Calculated properties

| Formula | Space group | Case | Functional | Remark | Result |
|---|---|---|---|---|---|
| bare W(110) | - | reaction Hf(NMe2)4 → C8H23HfN4* + H* (by C-H scission; Hf(NMe2)4 = tetrakis(dimethylamido)hafnium) at a full inhibitor layer of trimethylamine (bound by NMe3 → C3H8N* + ½ H2; 3.4 per nm²), 1.48 nm² cell | r2SCAN+rVV10 | an unconfirmed saddle; the inhibitors move aside, over an unknown barrier | Bader charge of the reacting C atom at the transition state 0.28 e; Bader charge of the reacting H atom at the transition state -0.25 e |
| Ti(N(CH3)2)3Cp adsorbed on Si-terminated TiSi(210) (axes b < c < a) | - | - | optB88-vdW//rev-vdW-DF2 | the same calculation in rev-vdW-DF2 missed its lab check | formation energy (against Ti(N(CH3)2)3Cp(g)) -1.34 eV; formation energy (against Ti(s), CH4(g), NH3(g) and H2(g)) 7.71 eV |
| low-density amorphous InGaZnO4 (5.24 g/cm³) | - | O atom (bonded to 1 In and 2 Ga; 2.91 Å from the defect) at interstitial H (charge -1; as a hydroxyl; nearest metals Ga at 2.6 Å, In at 2.7 Å, In at 2.7 Å, In at 2.9 Å and Zn at 3.0 Å) | LAK on r2SCAN geometries | such values missed their lab check; a learned potential made the glass; metals trap two of the electrons, and in HSE06 such forms are almost never as stable as charge +1; includes a lasting rearrangement of the glass | quadrupole coupling C_Q of ¹⁷O 4.93 MHz |
| CH3NC(CH3)(O)NCH3_ads → Me-amd_ads + O_ads on the (10-15) face of Ru | - | Me-amd: N,N'-dimethylacetamidinate | r2SCAN+rVV10//rev-vdW-DF2 | the same calculation in rev-vdW-DF2 missed its lab check | activation barrier from the adsorbed reactant 0.59 eV |
| diamond cubic Si | Fd-3m | N on Si's site next to a vacancy of Si, charge 0, spin 1/2, about Cs symmetry, nucleus: Si with 4 Si at 2.34 to 2.38 Å, 5.9 Å from the atom with the most spin, mean of 2 alike | DD-PBE0 on HSE06 geometries | the isotropic part lacks core polarization | isotropic ²⁹Si hyperfine coupling a -18.3 MHz; axial ²⁹Si hyperfine coupling b (A∥ = a + 2b) -3.66 MHz |
| single Mg adatom on bare Ti-terminated TiN(111) | - | - | RPBE | the same calculation in r2SCAN+rVV10 missed its lab check on barriers; the program warned about an electronic state; the slab's magnetism may be an artefact | hopping diffusion barrier in the easiest direction 0.050 eV |
| CoSi2 | Fm-3m | Mn on Co's site | r2SCAN meta-GGA | not checked against measurements | solution energy (against bulk Mn and bulk Co) 1.37 eV |
| YAu2Si2 | I4/mmm | r2SCAN-relaxed structure | r2SCAN meta-GGA | - | product ρλ of resistivity and mean free path (constant mean free path, along a) 18.2 ×10⁻¹⁶ Ω m²; product ρλ of resistivity and mean free path (constant mean free path, along c) 15.5 ×10⁻¹⁶ Ω m²; product ρλ of resistivity and mean free path (constant mean free path, from the conductivity's mean over directions) 17.2 ×10⁻¹⁶ Ω m² |
| freestanding HfO2 membrane with (100) faces and 6 cation layers, derived from the monoclinic P21/c polymorph | - | H2O adsorbed on both faces, 2 per 27 Å² on each | r2SCAN+rVV10 | this method missed its lab check | surface energy (mean of both faces, relative to the crystal and free H2O at 0 K) -0.08 J/m2; energy change from the bare film (per H2O taken up, negative if favorable) -1.940 eV |
| clean (110) surface of molybdenum | - | tricarbonyl(cycloheptatriene)molybdenum adsorbed on a full inhibitor layer of ethanol (bound by EtOH → C2H5O* + ½ H2; 5.9 per nm²), less one molecule per cell,, simulation cell cross-section 1.54 nm² | optB88-vdW//r2SCAN+rVV10 | not checked against measurements; it binds more strongly between the inhibitors; the reference layer relaxed to a lower form | molecular adsorption energy (negative if bound) -0.71 eV |
| a-SiO2 slab with 4.1 surface OH per nm² | - | bis(cyclopentadienyl)cobalt adsorbed on a full inhibitor layer of acetic acid (bound by AcOH + OH* → C2H3O2* + H2O; 3.4 per nm²), less one molecule per cell,, simulation cell cross-section 1.45 nm² | HSE06-D3(BJ)//r2SCAN+rVV10 | not checked against measurements; one patch of a glass that a learned potential made; the slab has a lower form | molecular adsorption energy (negative if bound) -0.67 eV |
| rhodium aluminide | Pm-3m | substrate-free layer, 0.63 nm thick, parallel to the (110) plane, 3-layer slab at 300 K, current in the [001] direction | RPBE on rescaled r2SCAN geometries | not checked against measurements | ballistic conductance per width 6.57 G₀/nm; ballistic conductance per cross-sectional area 0.795 ×10¹⁵ S/m²; ratio to the bulk's ballistic conductance per area 1.66; ratio to the bulk's conductivity (at the same constant relaxation time) 1.27 |
| non-crystalline In-Zn oxide of metal composition In:Zn = 1:1 | - | O atom (bonded to 3 In and 1 Zn; 3.88 Å from the defect) at interstitial H (charge +1; as a hydroxyl; nearest metals Zn at 2.3 Å, Zn at 2.5 Å, In at 2.6 Å, Zn at 2.9 Å and In at 2.9 Å) | HSE06 on r2SCAN geometries | such values missed their lab check; a learned potential made the glass | quadrupole coupling C_Q of ¹⁷O -2.62 MHz |
| 4H-carborundum | P6_3mc | substitutional nitrogen impurity at the carbon site complexed with the oxygen interstitial, 4H polytype, charge -1, Cs symmetry, local vibrational mode: the highest of 2 found about its light atoms | HSE06 at r2SCAN's lattice | further local modes may be missing | harmonic wavenumber 1041 cm-1 |
| β-Si3N4(0001) slab terminated by 6.0 NH2 and 6.0 NH per square nanometer of surface | - | Hf atom (in C3H12HfN3; bonded to 3 N, and to 2 N of the surface) of the adsorbed product of the step N-Hf(NH2)(NEtMe)2* + NH3 → N-Hf(NH2)2(NEtMe)* + HNEtMe (earlier: Hf(NEtMe)4 binds at N-H and loses NEtMe as HNEtMe, then NH3 replaces the grafted group's NEtMe with NH2, releasing HNEtMe), coverage 0.67 × 10¹⁴ cm⁻² | r2SCAN ΔSCF on r2SCAN+rVV10 geometries | its lab check passed, but had no case like this; its calibration, in a metal, may not carry over; the product may have lower forms; less sure for a transition metal in a compound | core-level Hf 4f7/2 binding energy (from the vacuum level of the adsorbate-free surface, calibrated to one measured line) 19.39 eV |
| amorphous form of In2O3 | - | O atom (bonded to 3 In; 3.24 Å from the defect) at an O vacancy holding two H (charge 0; as two H on metals; the missing O was bonded to 4 In; nearest metals In at 2.0 Å, In at 2.1 Å, In at 2.9 Å, In at 3.2 Å and In at 3.6 Å) | r2SCAN meta-GGA | not checked against measurements; a learned potential made the glass; the structure isn't a minimum in HSE06; with the core hole its sign may differ | initial-state O 1s binding-energy shift (relative to its element's mean in the defect-free film) -0.54 eV; initial-state O 1s binding-energy shift (relative to the same atom without the defect) -0.26 eV |
| adlayer of chd on Ru/Si-terminated CsCl-type RuSi(110) | - | 0.97 nm² cell, chd: 1,3-cyclohexadiene | rev-vdW-DF2 | not checked against measurements; a forced packing, past saturation | mean adsorption energy per adsorbate (negative if bound) (4.1 per nm²) -0.33 eV |
| Ti3B4 | Immm | - | TASK | not checked against measurements | product ρλ of resistivity and mean free path (constant mean free path, along a) 8.59 ×10⁻¹⁶ Ω m²; product ρλ of resistivity and mean free path (constant mean free path, along b) 19.9 ×10⁻¹⁶ Ω m²; product ρλ of resistivity and mean free path (constant mean free path, along c) 21.1 ×10⁻¹⁶ Ω m²; product ρλ of resistivity and mean free path (constant mean free path, averaged over directions) 14.0 ×10⁻¹⁶ Ω m² |
| a-Al2O3 slab with 7.2 surface OH per nm² | - | tricarbonyl(cycloheptatriene)molybdenum adsorbed, simulation cell cross-section 1.11 nm² | transition-state theory on r2SCAN+rVV10 | not checked against measurements; one patch of a glass that a learned potential made; the slab has a lower form | Arrhenius activation energy of molecular desorption (250 °C) 1.06 eV; log10 of the prefactor of molecular desorption in s⁻¹ (250 °C) 18.9; log10 of the rate constant of molecular desorption in s⁻¹ (150 °C) 6.3; log10 of the rate constant of molecular desorption in s⁻¹ (250 °C) 8.7; log10 of the rate constant of molecular desorption in s⁻¹ (350 °C) 10.3; log10 of the rate constant of molecular desorption in s⁻¹ (450 °C) 11.5 |
| bare Cu(111) | - | Cl atom (bonded to Ga) of intact adsorbed GaCl, coverage 1.14 per nm² | r2SCAN+rVV10 | - | bond length Cl-Ga 2.12 Å; height above the adsorbate-free surface's top heavy atom 4.0 Å |
| intermediate in the aqueous oxidation of the Si-H bond of Si(AsH2)(SiH3)(OH)-H (a cluster model of silicon with arsenic) by H2O2 | - | 3 further explicit waters, etchant at 1 mol/L, multistep oxidation; at this point: adduct | B3LYP-D4/C-PCM | - | Si-H distance (bond to the leaving group) 1.490 Å |
| gas-phase reaction Ru(dmpd)2 + H2 → Ru(dmpd)H + Hdmpd | - | dmpd: 2,4-dimethylpentadienyl | transition-state theory on CCSD(T)//PBE0-D3(BJ) | not checked against measurements; the saddle lies below the separated products; oxidative addition wasn't searched | log10 of the rate per molecule in s⁻¹ under 100 Pa of the co-reactant (200 °C) -14.3; log10 of the rate per molecule in s⁻¹ under 100 Pa of the co-reactant (300 °C) -9.7; log10 of the rate per molecule in s⁻¹ under 100 Pa of the co-reactant (400 °C) -6.5 |
| rutile germanium(IV) oxide | - | substitutional arsenic impurity at the germanium site complexed with a vacancy on the oxygen sublattice, charge +1, atom: O with 1 As at 1.90 Å and 2 Ge at 1.90 to 1.97 Å, 1.9 Å from the defect | PBEsol ΔSCF on r2SCAN geometries | such values missed their lab check | core-level O 1s binding-energy shift (relative to the perfect crystal) 0.32 eV |
| two-atom system of uncharged S and Ag in free space | - | lowest-energy electronic solution found | scalar-relativistic r2SCAN | - | highest occupied orbital energy (1.2 Å apart) -5.78 eV; highest occupied orbital energy (1.3 Å apart) -5.66 eV; highest occupied orbital energy (1.4 Å apart) -5.59 eV; highest occupied orbital energy (1.5 Å apart) -5.54 eV; highest occupied orbital energy (1.6 Å apart) -5.51 eV; highest occupied orbital energy (1.8 Å apart) -5.46 eV |
| gaseous Ga(SH)⁻ | - | doublet, anion of: (sulfanyl)gallium | ωB97X-D3(BJ) | - | Hirshfeld charge on the Ga atom -0.54 e; Hirshfeld charge on the sulfanyl ligand -0.46 e; Hirshfeld spin population on the Ga atom 0.91; Hirshfeld spin population on the sulfanyl ligand 0.09 |
| Ti(NMe2)4 adsorbed on bare Ge(100), with buckled dimers (p(2×2)) | - | coverage 0.78 × 10¹⁴ cm⁻², molecular state | ωB97M-V//r2SCAN+rVV10 | the same calculation in r2SCAN+rVV10 missed its lab check | adsorption energy (negative if bound) -2.35 eV |
| gas-phase silylation reaction BCl3 + Si2H6 → BCl2SiH3 + SiH3Cl | - | - | PBE0-D3(BJ)//ωB97X-D3(BJ) | not checked against measurements | activation enthalpy at 298 K (from separated reactants, singlet path) 139.3 kJ/mol |
| N segregant at the Ti-terminated Ir(111)/TiN(111) coincidence interface | - | energetically preferred interstitial site, solute coverage of one atom per 1.02 nm², surface unit cells matched 16:13, relative rotation 13.9°, 0.8% and 0.8% strain on TiN | r2SCAN meta-GGA | not checked against measurements; an idealized interface, with no sites tried inside the TiN | segregation energy from an interstitial site in bulk Ir (negative if bound) -2.58 eV |
| an isolated pair of neutral Ca and W atoms | - | lowest electronic state found, spin-unrestricted | scalar-relativistic r2SCAN | - | net number of unpaired spins (0.7 Å apart) 0.00; net number of unpaired spins (0.8 Å apart) 0.00; net number of unpaired spins (0.9 Å apart) 2; net number of unpaired spins (1 Å apart) 2; net number of unpaired spins (1.1 Å apart) 2; net number of unpaired spins (1.2 Å apart) 2 |
| gas-phase dissociation SiH2(SMe)⁺ → SiH(SMe)⁺ + H | - | - | ωB97M-V//ωB97X-D3(BJ) | not checked against measurements | dissociation energy at 0 K 3.77 eV |
| indium monoarsenide | F-43m | substitutional Sn solute on the As site at a coherent (111) twin boundary, rotation-type twin, total supercell charge -1 | r2SCAN meta-GGA | not checked against measurements | segregation energy (on the site nearest the fault plane, negative if bound, from the side of the polar fault on which the guest's energy is lower) 0.009 eV; segregation energy (on the lowest site near the fault, negative if bound, from the side of the polar fault on which the guest's energy is lower) 0.005 eV |
| the reaction CHCHCCCH2CHC* → CCHCH2CCCHC* + H* on Ir(111) | - | - | optB88-vdW//rev-vdW-DF2 | not checked against measurements | reaction energy (each species adsorbed separately) 0.34 eV |